DFT results

| Formula | Case | Functional | Remark | Harmonic vibrational frequency [cm^-1] | Harmonic frequency with H replaced by D [cm^-1] |
|---|---|---|---|---|---|
| α-cristobalite SiO2(101) with a single-silanol density of 4.9 nm⁻² | band of the Zr-O stretch of OH bonded to Hf and Zr (mixed with the Hf-O stretch of O bonded to Hf and Zr; one mode per cell) at the reacting site after the step Zr-O-H* + Hf(NMe2)4 → Zr-O-Hf(NMe2)3* + HNMe2 (earlier: ZrCl4 binds at O-H and loses Cl as HCl, then H2O replaces the grafted group's Cl with OH, releasing HCl (three times)), 1.6 nm² cell | r2SCAN+rVV10 | such values missed their lab check in r2SCAN+rVV10; the product may have lower forms; less sure, as it couples to atoms that were held | 534 | 540 |